Simulation summary

At the rev-vdW-DF2 level, the band of the Mo-O stretch of O bonded to Mo and Si (mixed with the Si-O stretch of O bonded to Mo and Si; one mode per cell) at the reacting site after the step O-MoCl4* + AlMe3 → O-MoMeCl3* + AlMe2Cl (earlier: MoCl5 binds at O-H and loses Cl as HCl) on α-cristobalite SiO2(101) slab bearing 4.9 single silanols (≡Si-OH) per square nanometer of surface (computational cell 1.6 nm² in area) (remark: not checked against measurements; the product may have lower forms) shows an out-of-plane IR intensity per cell of 380 km/mol.
According to RPBE//r²SCAN+rVV10, the reaction AlCl3(g) → AlCl2* + Cl* (dissociative adsorption; AlCl2 goes to the N atom and Cl to the Ga atom) at two top atoms that face each other across a trough (bare Ga and bare N) on unpassivated clean GaN(10-10) surface (slab model with a 1.32 nm² lateral cell) (remark: r2SCAN+rVV10 missed its lab check on barriers) has a forward reaction barrier from the adsorbed state of 0.19 eV, a transition-state energy relative to the separated reactants of -1.82 eV and a ΔE‡_rev (referenced to an intermediate) of 0.14 eV.
According to LAK on r²SCAN geometries, an O atom (bonded to 1 Ga and 3 Zn; 3.09 Å from the defect) at interstitial H (charge +1; as a hydroxyl; nearest metals Ga at 2.4 Å, Zn at 2.6 Å, Zn at 2.6 Å, Ga at 2.8 Å and Zn at 3.1 Å) in amorphous In-Ga-Zn-O (In:Ga:Zn = 1:3:6) (remark: such values missed their lab check; a learned potential made the glass) has an electric quadrupole coupling constant C_Q of the O-17 nucleus of -3.21 MHz.
At the DD-PBE0 on HSE06 geometries level, substitutional iridium on the zinc site in B4 ZnO (charge +2, spin 1/2, about Cs symmetry, nucleus: Zn with 4 O at 1.94 to 2.01 Å, 3.5 Å from the atom with the most spin, mean of 2 alike) (remark: sensitive to the k-mesh) shows a quadrupole coupling constant of ⁶⁷Zn of 18.4 MHz and an atomic spin population (Voronoi partitioning) of 0.012 electrons.
At the DFT (LDA) level, a 3-layer stack of α-In2Se3-type Ga2Se3 (fourfold side up) in AcBbA BaCcB CbAaC stacking (sites labeled bottom to top, uppercase for anions and lowercase for cations) (remark: not checked against measurements; rough, as the gap is nearly or fully closed) shows an E_VBM − E_vac (top side) of -3.997 eV and a conduction-band minimum (CBM) measured from the upper-surface vacuum level of -4.017 eV.
At the harmonic transition-state theory on RPBE//rev-vdW-DF2 level, the dissociation of adsorbed HCOOH to adsorbed CHOH and O on Mo(321) with 1.8 preadsorbed acetylacetonate ligands per nm² (1.67 nm² cell, acac: acetylacetonate) (remark: the layer has a lower arrangement that the search missed; any barrier to entering the layer is left out) shows a log10 of the reactive sticking coefficient at 300 °C, neglecting site blocking by the layer of -4.9.
At the DFT (LDA) level, polar orthorhombic (Pca21) Hf0.5Zr0.5O2 with N on 3.12% of the anion sites and compensating vacancies on 1.56% of the O sites (film orientation (111), biaxial strain 0%, one Hf16Zr16O61N2 SQS, switching path: uniform, polar ↔ spacer layer swap) (remark: not checked against measurements) shows an energy barrier to polarisation reversal, ΔE_b of 62.2 meV per formula unit, a total energy change on polarization reversal with the dopant configuration frozen of 37.3 meV per formula unit and a P_s along c (ΔP/2) of 53.8 μC cm⁻².
At the HISS level, a Ga dangling bond (backed by three N) near the interface of HfO2 on GaN(0001) (0.7 Å into the GaN from interface 1, the Ga face, (0001), of GaN against HfO2, total charge 0, reaction: Ga• + NH3 → Ga-NH2 + H) (remark: one path at one site in one model; the released atom ends up bonded, not free; the path may cross electronic states; an end point may not be fully relaxed; may include a change elsewhere in the stack; more than one step, with one saddle converged; not checked against measurements) shows an apparent reaction barrier measured from the isolated neutral dangling bond and gaseous NH3 of 1.01 eV.
According to optB88-vdW//rev-vdW-DF2, Al(CH2CHCH2)(C2H5)* → Al(C2H5)* + CH2CHCH2* on Al-terminated Ni2Al3(10-11) (remark: this method puts whole depositions too far uphill) has an energy change of the surface reaction, each species adsorbed on its own of -0.58 eV.
At the RPBE//r²SCAN+rVV10 level, the etch step (*Si)2(*SiBr)SiBr + F(g) → (*Si)2SiBrF + *SiBr• (F• breaking the Si-Si dimer bond) on Si(100)-(2×1) surface with every surface dimer terminated by one Br per atom (periodic surface cell, 1.18 nm² in area) (remark: r2SCAN+rVV10 missed its lab check on barriers; a barrierless path may exist; a lower path may exist; its electronic state is in doubt; other bonds change too; semilocal DFT tends to lower or remove radicals' barriers; the etchant has already bound at the start; the path was followed in a higher electronic state; the saddle may be that of another motion) shows a forward activation energy, relative to the initial state (IS) of 0.26 eV and a transition-state energy relative to the separated reactants of -2.36 eV.
According to B3LYP-D4/C-PCM, Si(SiH3)3-H + F⁻ (aqueous Si-H cleavage, Si cluster model) (microsolvated with 1 extra H2O, 1 mol·L⁻¹ etchant, associative (via adduct)) (remark: this method missed its lab check; with so few waters the barrier may be far off) has a ΔG at 25 °C from the lower to the upper of the two points defining the ωB97M-V barrier of 89.9 kJ mol⁻¹.
According to hybrid DFT (HSE06), substitutional tungsten on the hafnium site in ordered Hf0.5Zr0.5O2 [No. 7] (polar orthorhombic phase, Hf and Zr in alternate (001) planes, charge -1, spin 3/2, about C1 symmetry, nucleus: Zr with 7 O at 2.05 to 2.24 Å, 3.41 Å from the atom with the most spin) (remark: hardly checked against measurements for such a metal; the isotropic part is numerically unsure by about 3 MHz; the isotropic part lacks core polarization) has a ⁹¹Zr hyperfine interaction tensor eigenvalue closest to zero of -4.91 MHz, a ⁹¹Zr principal hyperfine coupling constant of intermediate magnitude of -5.52 MHz and a ⁹¹Zr principal hyperfine coupling constant of largest magnitude of -5.90 MHz.